Simulation summary

r2SCAN gives the (102) surface of Mg2ZrSn (P4/nmm) a γ_surf of 0.9 J/m^2. r2SCAN predicts that the (001) surface of K2UOS3 (Pnma) has a γ_surf of 0.3 J/m^2. r2SCAN predicts that the (130) surface of Mn5Ir (Cmmm) has a γ_surf of 2.0 J/m^2. r²SCAN+rVV10 gives a (100)-oriented surface of In2CuAgTe2Se2 (C2, no. 5) (remark: perhaps lowered by a distortion) a γ_surf of 0.7 J/m^2.